DFT results

formula & symmetry & method & ΔH_mix relative to PuSe (Fm-3m) and PuS (Fm-3m) [meV per atom] & isotropic Poisson ratio (VRH) & longitudinal wave velocity of the polycrystalline aggregate [km s⁻¹] & polycrystalline transverse sound velocity [km s⁻¹] & θD from elastic constants [K] \\
\hline
Pu4S3Se & No. 221 & DFT-PBEsol & 24.23 & 0.264 & 3.676 & 2.081 & 247.0 \\